Calculated properties

PBEsol predicts that Y17Zr20N40 in R3m has a bulk modulus of 195 GPa.
r2SCAN predicts that MgLi2SiTe3Se in #7 has a bulk modulus of 29 GPa.
r2SCAN gives RuC2O2Cl2 in C2/c a bulk modulus of 8 GPa.
PBEsol predicts that ScHSe in P-6m2 has a bulk modulus of 102 GPa.
PBEsol predicts that Rb3LaIrO6 in R-3c has a bulk modulus of 45 GPa.
r2SCAN predicts that BaAg2SiTe4 in I-42m has a bulk modulus of 35 GPa.
r2SCAN+rVV10 gives Zn2Mg4As2Te3 in #194 a bulk modulus of 60 GPa.
r2SCAN+rVV10 predicts that MgLiB3C3 in #182 has a bulk modulus of 168 GPa.
r2SCAN predicts that Ba3V6O19 in #1 has a bulk modulus of 55 GPa.
r2SCAN gives NiGeS in Pca21 a bulk modulus of 125 GPa.
r2SCAN gives Pd5AuSn2 in Pbam a bulk modulus of 159 GPa.
r2SCAN gives ZnK4O3 in #2 a bulk modulus of 30 GPa.